Simulation summary

Crystal; Symmetry; Theory; Plasma energy of the free electrons [eV]
AlAuCa; Pnma; r2SCAN, from the optical spectrum; 4.03